First-principles data

At the PBE0-D3(BJ) level, gaseous Cu(acac)(SMe2) (acac: acetylacetonato) shows a shortest Cu-O distance (centre to ligand) of 1.948 Å, a longest Cu-O distance (centre to ligand) of 1.953 Å, a Cu-S distance (centre to ligand) of 2.120 Å, an intrinsic atomic orbital charge on the central Cu of 0.64 e and a Bader charge on the central Cu of 0.64 e.

At the detailed balance with unit sticking on optB88-vdW//rev-vdW-DF2 level, SiFI3 adsorbate on the silicon-terminated (112) face of tetragonal-phase MoSi2 (remark: the same calculation in rev-vdW-DF2 missed its lab check on binding energies; an adsorbate has partly split) shows a log10 of the desorption rate constant in s⁻¹ (200 °C) of -3.8, a log10 of the desorption rate constant in s⁻¹ (300 °C) of -0.4 and a log10 of the desorption rate constant in s⁻¹ (400 °C) of 2.0.

At the PBEsol+SOC + Landauer transport level, the (111) interface with fcc Rh below and fcc Ir above (bottom-to-top order, ≤0.6% strain, close-packed directions aligned) (remark: the same calculation in r2SCAN missed its lab check; an idealized interface) shows a specific resistance of 0.0755 fΩ m², a mean electron reflection probability (incident from the lower Rh) of 19.4 %, a mean electron reflection probability (incident from the upper Ir) of 6.50 % and a Landauer conductance per area of 1.717 ×10¹⁵ S/m².

According to DD-PBE0 on HSE06 geometries, a pair made of a N vacancy and N-site C in AlN (charge +3, spin 1/2, about Cs symmetry, nucleus: N with 4 Al at 1.80 to 1.92 Å, 3.1 Å from the atom with the most spin, mean of 2 alike) has an isotropic ¹⁴N hyperfine coupling a of 0.20 MHz, an axial ¹⁴N hyperfine coupling b (A∥ = a + 2b) of 0.92 MHz, a quadrupole coupling eQVzz/h of ¹⁴N of -0.43 MHz and a net spin on the atom (in its Voronoi cell) of 0.013 electrons.

At the r²SCAN+rVV10 level, the reaction B(CH3)3(g) → B(CH3)2* + CH3* (dissociative adsorption) at the two atoms of one dimer (bare Ge and bare Ge) on otherwise H-terminated Ge(001)-(2×1) (slab model with a 2.56 nm² lateral cell) (remark: not checked against measurements) shows an adsorption energy before reaction (negative if bound) of -0.41 eV and a reaction energy (from the separated reactants to the product) of -1.39 eV.

At the HSE06 level, Al on Si's site next to In on Si's site in diamond cubic Si (Fd-3m) (charge -1, spin 1/2, about C3v symmetry, nucleus: Si with 3 Si at 2.34 to 2.35 Å and 1 Al at 2.39 Å, 2.39 Å from the atom with the most spin, mean of 3 alike) (remark: the isotropic part lacks core polarization) shows a principal ²⁹Si hyperfine value (smallest in size) of -4.79 MHz, a principal ²⁹Si hyperfine value (middle in size) of -5.43 MHz and a principal ²⁹Si hyperfine value (largest in size) of -12.0 MHz.

According to ωB97M-V//ωB97X-D3(BJ), the gas-phase dissociative electron attachment e⁻ + SiMe2(OEt)2 → SiMe2(OEt) + OEt⁻ (remark: not checked against measurements) has a thermochemical threshold energy at 0 K of 3.65 eV.

According to HSE06-D3(BJ)//r²SCAN+rVV10, H2 adsorbed on a full inhibitor layer of 3-hexyne (bound by hexyne + H* → C6H11*; 2.5 per nm²) on a-HfO2 with a surface OH coverage of 6.7 per nm² (1.19 nm² of surface per supercell) (remark: r2SCAN+rVV10 missed its lab check on layers' densities and losses; one patch of a glass that a learned potential made) has a molecular adsorption energy (negative if bound) of -0.09 eV.

At the r²SCAN+rVV10 level, a Cl atom (in Cl3Hf; bonded to Hf) of the adsorbed product of the step HfCl4 → HfCl3* + Cl* on clean h-La2O3(0001) surface (0.83 nm⁻² coverage) (remark: the product may have lower forms) shows a bond length Cl-Hf of 2.38 Å and a height above the adsorbate-free surface's top heavy atom of 4.3 Å.

According to DD-r²SCAN, W on Hf's site in HfZrO4 (Pc) (net spin 1 μB at charge +1 and 2 μB at charge 0) (remark: such barriers missed their lab check, and real ones can be far lower) has a classical capture barrier from the configuration-coordinate curves (electron capture at charge +1) of 0.76 eV and a Marcus capture barrier (electron capture at charge +1) of 0.72 eV.

According to rev-vdW-DF2, the surface reaction TiCl4(ads) + SiCl3(ads) → TiCl3(ads) + SiCl4(ads) on Si-terminated C54 TiSi2(111) (remark: this method puts whole depositions too far uphill) has a reaction energy (each species adsorbed separately) of 0.67 eV.

At the harmonic transition-state theory on RPBE//rev-vdW-DF2 level, *CH3C(CH)NH → *CH3C(CH)N + *H on the Al/Ni-terminated NiAl(110) facet shows a log10 of the forward rate constant in s⁻¹ (200 °C) of -3.3, a log10 of the forward rate constant in s⁻¹ (300 °C) of -0.6, a log10 of the forward rate constant in s⁻¹ (400 °C) of 1.4 and a log10 of the backward rate constant in s⁻¹ (300 °C, per site at unit coverages) of 3.0.

According to RPBE on rescaled r²SCAN geometries, the F–vacancy complex in Ir (Fm-3m, cubic) (fluorine uptake from HF with H2 evolution, at a site bordered by 9 Ir, counting the cost of creating the vacancy) (remark: not checked against measurements) has a solution energy (without zero-point energy) of 4.71 eV and a solution energy (with zero-point energy from r2SCAN) of 4.64 eV.

According to ωB97X-D3(BJ), gaseous WCl⁻ (quintet, anion of: tungsten monochloride) has a W-Cl distance of 2.369 Å.

At the r²SCAN-D4/SMD//B3LYP-D4 level, the aqueous cleavage of the Si-Si bond of Si(OSiH3)2(SiH3)-SiH3 (a cluster model of silicon under its native oxide) by F⁻ (extra explicit waters: 3, etchant: 1 M, mechanism: associative) (remark: this method missed its lab check; rough, as its top isn't a saddle) shows a Gibbs energy barrier at 25 °C (largest rise from the reactants or any minimum reached first) of 70.7 kJ/mol and a log10 of the Eyring rate per bond in s⁻¹ (25 °C, 1 mol/L of etchant) of 0.4.

According to RPBE ΔSCF on r²SCAN+rVV10 geometries, an O atom (bonded to N, and to Ru of the surface) of intact adsorbed N2O on Ru(0001) (clean surface) (0.99 nm⁻² coverage) (remark: not checked against measurements; at best metastable, as a reacted form is lower) has a core-level O 1s binding-energy shift (relative to O bonded to N in gaseous N2O, after adding the adsorbate-free surface's work function) of -6.57 eV.

According to LAK on r²SCAN geometries, an O atom (bonded to 1 In, 1 Ga and 1 Zn; 3.09 Å from the defect) at an O vacancy holding one H (charge +1; as H on metal; the missing O was bonded to 1 In, 1 Ga and 2 Zn; nearest metals Ga at 1.9 Å, Zn at 2.0 Å, In at 2.3 Å, Zn at 2.6 Å and Ga at 3.5 Å) in amorphous InGaZnO4 of low density (5.53 g/cm³) (remark: such values missed their lab check; a learned potential made the glass) has a quadrupole coupling C_Q of ¹⁷O of 4.57 MHz.

According to transition-state theory on ωB97M(2)//PBE0-D3(BJ), the gas-phase reaction SnH3(SiH3) → SnH2 + SiH4 (remark: not checked against measurements) has a log10 of the high-pressure rate constant in s⁻¹ (200 °C) of -3.1, a log10 of the high-pressure rate constant in s⁻¹ (300 °C) of -0.2 and a log10 of the high-pressure rate constant in s⁻¹ (400 °C) of 1.8.

According to r²SCAN ΔSCF on r²SCAN+rVV10 geometries, a C atom (bonded to 2 H and 2 C; the higher in binding energy of 2 such; one of 2 alike) of gaseous hexane (isolated, in vacuum) has a core-level C 1s binding energy (from the vacuum level, calibrated to one measured line) of 290.41 eV, a core-level C 1s binding-energy shift (relative to C bonded to 4 H in gaseous CH4) of -0.43 eV, an initial-state part of the C 1s shift (relative to C bonded to 4 H in gaseous CH4) of 0.36 eV and a final-state (screening) part of the C 1s shift (relative to C bonded to 4 H in gaseous CH4) of -0.79 eV.

At the HSE06 on r²SCAN+rVV10 geometries level, rs-AlN with 8.33 cation% In (cell and ions relaxed to zero stress, single Al44In4N48 SQS cell) (remark: not checked against measurements) shows a highest filled level relative to the wurtzite phase's (aligned at the anions) of 0.65 eV and a lowest empty level relative to the wurtzite phase's (aligned at the anions) of 1.38 eV.

At the r²SCAN+rVV10 level, Mg-doped wurtzite ZnO with Mg on 50% of cation sites ((0001) film, biaxial strain ε = -1%, one quasi-random cation arrangement in a Zn24Mg24O48 cell) shows an effective coordination number of Zn of 4.0, a mean bond length of Zn of 1.967 Å, an effective coordination number of Mg of 4.0, a mean bond length of Mg of 1.956 Å, an effective coordination number of O of 4.0 and a mean bond length of O of 1.961 Å.

At the scalar-relativistic r²SCAN level, a neutral Sc atom interacting with a neutral Zr atom in vacuum (minimum-energy electronic state among those found) shows a highest occupied orbital energy (1.2 Å apart) of -2.87 eV, a highest occupied orbital energy (1.3 Å apart) of -2.91 eV, a highest occupied orbital energy (1.4 Å apart) of -2.71 eV, a highest occupied orbital energy (1.5 Å apart) of -2.80 eV, a highest occupied orbital energy (1.6 Å apart) of -2.63 eV and a highest occupied orbital energy (1.8 Å apart) of -2.50 eV.

According to r²SCAN, Ga-site P in GaAs (energetically preferred configuration in each charge state) has an isotropic principal value of the elastic dipole (positive if it expands the crystal) (charge +1, Fermi level at the valence band top) of 1.6 eV.

According to HSE06 on r²SCAN geometries, an O atom (bonded to 1 In and 3 Zn at 1.94 to 2.17 Å) (the higher in coupling of 2 such) in non-crystalline In-Zn oxide of metal composition In:Zn = 1:5 (defect-free quenched configuration #1) (remark: such values missed their lab check; a learned potential made the glass) has a quadrupole coupling C_Q of ¹⁷O of 2.78 MHz.

According to r²SCAN-D4//PBE0-D3(BJ), the gas-phase reaction MoCl4(thf)2 → MoCl4(thf) + THF (thf: tetrahydrofuran) (remark: this method missed its lab check) has a bond dissociation enthalpy at 298 K of 66.8 kJ/mol.

At the scalar-relativistic CCSD(T) level, a neutral Nb atom interacting with a neutral Pt atom in vacuum (lowest-lying state found, classical elastic scattering, repulsive part of the interaction, vs. relative kinetic energy) (remark: not checked against measurements) shows a momentum-transfer cross section (at 100 eV) of 4.93 Å², a momentum-transfer cross section (at 300 eV) of 3.33 Å² and a momentum-transfer cross section (at 1000 eV) of 1.98 Å².

According to optB86b-vdW on r²SCAN geometries, Cu_i migration in MoC (P-6m2, hexagonal) (remark: not checked against measurements) has a migration barrier (within the (001) plane) of 2.59 eV, a upper bound on the migration barrier (in all three dimensions) of 4.88 eV and a solution energy at the highest saddle (against bulk Cu) of 8.45 eV.

According to r²SCAN+rVV10, polar orthorhombic (Pca21) ZrO2 with Mg on 3.12% of the cation sites and compensating vacancies on 1.56% of the O sites ((111) film at +3% biaxial strain, one quasi-random Zr31MgO63 cell) (remark: the polar phase is strongly distorted) has a density of 5.734 g/cm³ and an effective polar phonon frequency of 249 cm-1.

At the r²SCAN-D4//ωB97X-D3(BJ) level, gaseous Mn(OH) (name: hydroxomanganese) (remark: not checked against measurements) shows a vertical ionization energy of 7.71 eV, an adiabatic ionization energy of 7.56 eV, a vertical electron affinity of 0.67 eV, an adiabatic electron affinity of 0.74 eV and an anion vertical detachment energy of 0.82 eV.

According to ωB97X-D3(BJ), the gas-phase reaction RuO4 + SiCl(OSiH3)3 → RuO3(OSi(OSiH3)3)Cl (second reactant: a molecular model of a chloride; surface modeled: silica) (remark: a species has a lower, rearranged form) has a Si-Cl distance (broken bond, in the product) of 5.42 Å, a Si-Cl Mayer bond order (broken bond, in the product) of 0.00, a Ru-Cl distance (new bond in the product) of 2.37 Å, a Ru-Cl Mayer bond order (new bond in the product) of 0.97, a Si-O distance (new bond in the product) of 1.64 Å and a Si-O Mayer bond order (new bond in the product) of 1.05.

According to transition-state theory on RPBE//r²SCAN+rVV10, the etch step (*O)2SiCl2 + HF(g) → (*O)SiCl2F + *OH (HF breaking the Si-O back bond; once the site has reacted with 1 HCl) on amorphous SiO2 with 4.1 OH per nm² (at the Si that starts bonded to O at 1.60, O at 1.61, Cl at 2.02 and Cl at 2.04 Å, whose 1.61 Å bond breaks, 1.45 nm² cell) (remark: r2SCAN+rVV10 missed its lab check on barriers; one patch of a glass that a learned potential made; one site of one small amorphous model; the surface is metastable, as it has a lower form) has a log10 of the rate of crossing the barrier in s⁻¹ (from the gas at 1 Torr, per free site, 25 °C) of -18.0, a log10 of the rate of crossing the barrier in s⁻¹ (from the gas at 1 Torr, per free site, 250 °C) of -9.3, a log10 of the rate of crossing the barrier in s⁻¹ (from the gas at 1 Torr, per free site, 600 °C) of -4.6, a log10 of the rate constant of crossing the barrier in s⁻¹ (from the adsorbed state, 25 °C) of -12.3 and a log10 of the rate constant of crossing the barrier in s⁻¹ (from the adsorbed state, 250 °C) of -1.8.

According to r²SCAN+rVV10//rev-vdW-DF2, the reaction CH3CH(CH3)NC(CH3)NC(CH2)CH2* → CH3C(CH3)NC(CH3)NC(CH2)CH2* + H* on Cu(111) (remark: the same calculation in rev-vdW-DF2 missed its lab check) has an activation barrier from the adsorbed reactant of 1.32 eV.